{"formula": "a free-standing (100) film of 6 cation layers cut from polar orthorhombic (Pca21) ZrO2", "case": "polar axis c, with 1 × (O added as a peroxide) on each face per 26 Å² cell", "xc": "r2SCAN+rVV10", "remark": "not checked against measurements; it may have no barrier to the lower form; only metastable", "mean bond length of peroxide O bound to 2 cations (at the surface) [Å]": 2.21, "mean Bader charge of peroxide O bound to 2 cations (at the surface) [e]": -0.69}